Simulation summary

According to PET-MAD-S 1.6 (machine-learned potential), Ti$_3$Ru$_2$In$_3$ in P-62m, hexagonal has a bulk modulus of 126 GPa.

According to HSE06 hybrid DFT, CaGaH5 in P21 has a theoretical smallest direct gap of 3.888 eV.

According to LDA (VWN), TiNb2Mo3 in Cmmm has a density of states within about 0.2 eV of the Fermi level of 0.925 states/eV per atom.

According to HISS, NaZr$_2$BiTe$_2$ in R-3m, rhombohedral has a theoretical band gap of 0.0 eV.

At the DFT (PBEsol) level, Nb4N5 in I4/m (+1.6% biaxial strain in the (001) plane, other dimensions held) shows a theoretical band gap of 0.0 eV.

According to r2SCAN meta-GGA, MgCN$_2$ (magnesium cyanamide) in R-3m, rhombohedral (-2% uniaxial deformation along [11-20]) (remark: doubtful) has a lattice thermal conductivity along the c axis at 300 K of 32.07 W/(m K).

According to PET-MAD-S 1.6 (machine-learned potential), Ca$_2$HfZrSbP$_3$ in Pm, monoclinic (under biaxial strain of +1% in the (001) plane, other dimensions fixed) has a lowest optical phonon at the zone centre (negative if imaginary) of 68.15 cm⁻¹.

According to DFT (PBEsol), Lu$_4$C$_2$SSe in P-6m2, hexagonal (remark: doubtful) has a resistivity from phonons at 300 K (in the basal plane) of 54.25 μΩ cm, a resistivity from phonons at 300 K (along c) of 137.2 μΩ cm, an electron-phonon coupling constant λ of 0.170 and an electrons' mean free path at 300 K of 13.01 nm.

According to DFT (PBEsol), Nb4CuAl in I422 has a lowest optical phonon at the zone centre (negative if imaginary) of 101.5 cm⁻¹.

At the HSE06 hybrid DFT level, LiLuNiSn in F-43m, cubic (-2% isotropic strain within the (001) plane) shows a density of 9.177 g/cm³, a mean distance to the nearest neighbour of 2.765 Å, a shortest distance from Sn to its first shell of neighbours of 2.765 Å, a longest distance from Sn to its first shell of neighbours of 2.765 Å and a strain normal to the (001) plane of 1.489 %.

According to PBE0, BeMgSn2P4 in I-42m has a volume of 22 Å³/atom.

At the DFT (PBEsol) level, niningerite (magnesium sulphide) shows a shear modulus (Hill average) of 55.18 GPa, a Young's modulus (Hill average) of 134.3 GPa, an energy relative to the P42/mnm structure of -98.59 meV/atom, a Poisson's ratio (Hill average) of 0.217 and a longitudinal speed of sound in a polycrystal of 7.523 km/s.

At the evGW@r²SCAN level, C40 chromium disilicide in P6$_2$22, hexagonal (10 GPa) shows a theoretical smallest direct gap of 0.902 eV. Experimentally, CrSi2 (P6222) at ambient pressure has a smallest direct gap of 0.67 eV (optical absorption).

According to optB86b-vdW, TiNi2 in Fd-3m has a lowest optical phonon at the zone centre (negative if imaginary) of -42.46 cm⁻¹.

According to r²SCAN+SOC, InAl$_4$P$_3$As$_2$ in I-4m2, tetragonal has a volume of 22 Å³/atom.

According to r2SCAN meta-GGA, HfZr$_2$VN$_4$ in P3m1, trigonal has a density of 8.755 g/cm³, a mean distance to the nearest neighbour of 2.212 Å, a lattice constant a of 3.079 Å, a lattice constant c of 10.81 Å and a mean distance from the V site to its 6 nearest neighbours of 2.157 Å.